Simulation summary

compound, system, theory, nearest-neighbor As–C distance [Å], spring constant for stretching between arsenic and the closest carbon atom [eV/Å²], 2nd to 4th shortest As–C interatomic distance [Å], As–C stretching force constant for the 2nd to 4th nearest C atoms [eV/Å²]
4H-silicon carbide, "interstitial As atom (As_i), 4H phase, in the +5 charge state", DFT-r2SCAN, 1.90, 12.2, 1.92, 10.9